DFT results

compound  case  method  remark  lowest-energy charge state over the entire Si0.5Ge0.5 bandgap [e]
Si_2Ge≡Ge• dangling bond with added F, near the SiO2/relaxed Si0.5Ge0.5(001) interface  depth in Si0.5Ge0.5 = 0.6 Å, relative to interface 2  hybrid DFT (HSE06)  one site in one model; shallow levels aren't counted; a lower structure may be missing  0.00